First-principles data

| compound | symmetry | system | method | remark | result |
|---|---|---|---|---|---|
| Q³ α-cristobalite SiO2(101) surface (4.9 SiOH nm⁻²) | - | loss peak (mostly the O-H stretch of weakly hydrogen-bonded OH bonded to Si) in the infrared difference spectrum (after less before, reacting groups only, field normal to the surface, 20 cm-1 line width) of the step O-Ru(EtCp)* + N2H4 → O-Ru(NHNH2)* + EtCpH (earlier: Ru(EtCp)(dmpd) binds at O-H and loses dmpd as Hdmpd; dmpd = 2,4-dimethylpentadienyl), computational cell 1.6 nm² in area | r²SCAN+rVV10 | such values missed their lab check in r2SCAN+rVV10; the product may have lower forms | harmonic vibrational wavenumber ν̃ 3684 cm-1 |
| β-Si3N4(0001) functionalized with NH2 at 6.0/nm² and NH at 6.0/nm² | - | band of the N-H stretch of weakly hydrogen-bonded NH bonded to two Si (one mode per cell) at the reacting site after the step N-H* + SiHCl3 → N-SiHCl2* + HCl, computational cell 1.5 nm² in area | PBEsol | such values missed their lab check in r2SCAN+rVV10; the product may have lower forms | harmonic vibrational wavenumber ν̃ 3325 cm-1 |
| Si(100)-(2×1)-H phase with all dimers doubly occupied as H–Si–Si–H | - | band of the bend of CH bonded to two C and Ru (mixed with the C-C stretch of CH bonded to two C and Ru; the 3rd highest in wavenumber of 5 such; 3 modes per cell) at the reacting site after the step Si-H* + Ru(EtCp)(dmpd) → Si-Ru(EtCp)* + Hdmpd (dmpd = 2,4-dimethylpentadienyl), computational cell 1.2 nm² in area | r²SCAN+rVV10 | the product may have lower forms | intensity-weighted band centre (harmonic) 1039 cm-1; harmonic wavenumber ν̃ of the deuterated analogue (D instead of H) 844 cm-1 |
| α-Al2O3(0001) (hydroxylated, bridging OH: 15.3 nm⁻²) | - | band of the bend of OH bonded to two Al (mixed with the bend of OH bonded to two Al and Mo; the highest in wavenumber of 7 such; one mode per cell) at the reacting site before the step O-H* + (O)2MoF4* → (O)3MoF3* + HF (earlier: MoF6 binds at O-H and loses F as HF, then the grafted group loses F as HF to another O-H), computational cell 1.4 nm² in area | rev-vdW-DF2 | such values missed their lab check in r2SCAN+rVV10 | harmonic vibrational wavenumber ν̃ 1052 cm-1 |
| bare ruthenium (0001) substrate | - | band of the antisymmetric deformation of CH3 bonded to three Ru (2 modes per cell) at the reacting site before the step Me* → CH2* + H* (earlier: Me is adsorbed alone), computational cell 1.0 nm² in area | r²SCAN+rVV10 | such values missed their lab check in r2SCAN+rVV10 | intensity-weighted band centre (harmonic) 1318 cm-1; harmonic wavenumber ν̃ of the deuterated analogue (D instead of H) 957 cm-1 |
| monoclinic HfO2(001) surface after amination, with 3.8 bridging NH2 per nm² and 3.8 bridging OH per nm² | - | band of the bend of OH bonded to three Hf (the higher in wavenumber of 2 such; one mode per cell) at the reacting site after the step N-H* + HfCl4 → N-HfCl3* + HCl, computational cell 1.1 nm² in area | PBEsol | such values missed their lab check in r2SCAN+rVV10; the product may have lower forms | harmonic vibrational wavenumber ν̃ 963 cm-1 |
| wurtzite GaN | P6_3mc | S_{N}–Mn_{Ga} complex, charge 0, Cs symmetry, local vibrational mode: the highest of 3, in a phonon gap | PBEsol at r²SCAN's lattice | its lab check passed, but had no case like this | ω_harm 397 cm-1 |
| a-InGaZnO4 (6.9 OH/nm²) | - | band of the Ga-O stretch of OH bonded to Ga (the lower in wavenumber of 2 such; one mode per cell) at the reacting site before the step O-H* + Si(OEt)4 → O-Si(OEt)3* + EtOH, computational cell 1.2 nm² in area | rev-vdW-DF2 | such values missed their lab check in r2SCAN+rVV10; one small patch, and a learned potential made the glass | harmonic vibrational wavenumber ν̃ 589 cm-1 |